- MoWNi8 in P2/m: r2SCAN density of states within about 0.4 eV of the Fermi level 1.121 states/eV per atom, spin polarisation near the Fermi level -51.32 %, shear modulus (Hill average) 57.04 GPa, Young's modulus (Hill average) 157.1 GPa, largest spin moment on one atom 0.810 μB, energy of mixing from MoNi4 and WNi4 in the R-3m structure 0.394 meV/atom
- HfGaS in P4/nmm: PBEsol density of states within about 0.4 eV of the Fermi level 0.365 states/eV per atom
- TiAuZnGa in Pmmm: HSE06 density of states within about 0.4 eV of the Fermi level 0.446 states/eV per atom
- MgCo6P4 in P-6m2, S substituting for P (9-fold site), 1 in 12: HSE06 density of states within about 0.4 eV of the Fermi level 0.382 states/eV per atom
- ZrNiB4 in Cmmm: MS-PBEl density of states within about 0.4 eV of the Fermi level 0.301 states/eV per atom
- FePdSb4 in P2_1/c: r2SCAN density of states within about 0.4 eV of the Fermi level 0.572 states/eV per atom
- YTe2 in P4/nmm, neutral Te vacancy (5-fold site), 24-atom cell: vdW-DF-C09 density of states within about 0.4 eV of the Fermi level 0.368 states/eV per atom
- hexagonal magnesium diboride, Co_Mg defect, sublattice concentration 1/8: HSE06 density of states within about 0.4 eV of the Fermi level 0.168 states/eV per atom
- NbNi5 in F-43m, neutral Ni_Nb defect, 24-atom host supercell: HSEsol density of states within about 0.4 eV of the Fermi level 0.418 states/eV per atom, spin polarisation near the Fermi level -11.40 %, net spin moment of the cell 11.17 μB, largest spin moment on one atom 1.295 μB
- TiNbAlN in P-6m2, neutral V_Ti defect, 32-atom host supercell: HSE06 density of states within about 0.4 eV of the Fermi level 0.348 states/eV per atom
- Zr4RhCu3 in R-3m, Pt_Rh defect, sublattice concentration 1/4: HSEsol density of states within about 0.4 eV of the Fermi level 0.627 states/eV per atom
- Hf2CSi in P63/mmc, Ge substituting for Si, 1 in 8: HSE06 density of states within about 0.4 eV of the Fermi level 0.300 states/eV per atom
- AuInSn in Cm, neutral Sn interstitial, 36-atom cell: PBEsol density of states within about 0.4 eV of the Fermi level 0.359 states/eV per atom
- CaAg2Zn2 in I4/mmm, neutral V_Ca defect, 25-atom host supercell: r2SCAN density of states within about 0.4 eV of the Fermi level 0.407 states/eV per atom
- SrLa2InN in P2/m, Ga substituting for In, 1 in 6: HISS density of states within about 0.4 eV of the Fermi level 0.331 states/eV per atom
- La3RhAl3Ge2 in P31m, neutral N_i defect, 27-atom host supercell: r2SCAN density of states within about 0.4 eV of the Fermi level 0.406 states/eV per atom
- A15 V3Ir, Sn_Ir defect, sublattice concentration 1/8: r2SCAN density of states within about 0.4 eV of the Fermi level 0.821 states/eV per atom
- Mg4Au5Al in P4/mmm, neutral B_i defect, 40-atom host supercell: PBEsol density of states within about 0.4 eV of the Fermi level 0.267 states/eV per atom
- Zr2TaWC4 in P2/m: r2SCAN density of states within about 0.4 eV of the Fermi level 0.290 states/eV per atom
- La3Fe2Sn7 in P2/m, Y_La defect (next to 4 Fe and 10 Sn), sublattice concentration 1/6: PBEsol density of states within about 0.4 eV of the Fermi level 0.735 states/eV per atom, spin polarisation near the Fermi level -15.57 %
- Mo3VS3Se5 in P3m1, Fe_Mo defect (site 1 of 3), sublattice concentration 1/9: r²SCAN+rVV10 density of states within about 0.4 eV of the Fermi level 0.292 states/eV per atom, spin polarisation near the Fermi level 22.48 %, net spin moment of the cell 4.69 μB, largest spin moment on one atom 2.028 μB
- RuIr2Si2 in P-3m1, Au_Ir defect, sublattice concentration 1/12: r2SCAN density of states within about 0.4 eV of the Fermi level 0.412 states/eV per atom
- Ba2CuSi3 in Fmmm: HSE06 density of states within about 0.4 eV of the Fermi level 0.206 states/eV per atom
- Hf3Ti2Sb3 in P6_3/mcm, neutral Hf_Ti defect, 32-atom host supercell: OFR2 density of states within about 0.4 eV of the Fermi level 0.818 states/eV per atom
- TiMoS2Se2 in P3m1, neutral V_Mo defect, 24-atom host supercell: HSE12 (remark: doubtful: the cell, or its vacuum, may be too small for this result) density of states within about 0.4 eV of the Fermi level 0.205 states/eV per atom
- CrMn2Ni in P4/mmm: r2SCAN (remark: doubtful) density of states within about 0.4 eV of the Fermi level 0.740 states/eV per atom, largest spin moment on one atom 3.295 μB
- Co3Pd in P4/mmm: r²SCAN+rVV10 density of states within about 0.4 eV of the Fermi level 0.790 states/eV per atom, spin polarisation near the Fermi level -64.53 %, largest spin moment on one atom 2.077 μB
- Zr3Pt2Ni in P21/m: PBEsol density of states within about 0.4 eV of the Fermi level 0.752 states/eV per atom
- BaPd2Au4 in I4/mmm, neutral Au vacancy, 28-atom cell: OFR2 density of states within about 0.4 eV of the Fermi level 0.426 states/eV per atom
- Ti4SnC2Se in P-6m2, Hf_Ti defect (site 1 of 2), sublattice concentration 1/16: HSE06 density of states within about 0.4 eV of the Fermi level 0.337 states/eV per atom
- MgIrCuAl in F-43m, Ni substituting for Ir, 1 in 8: HSE06 (remark: doubtful) density of states within about 0.4 eV of the Fermi level 0.292 states/eV per atom
- Sn4Si4C5Ge3 in P1, neutral Si vacancy (site 1 of 4), 32-atom cell: LDA density of states within about 0.4 eV of the Fermi level 0.164 states/eV per atom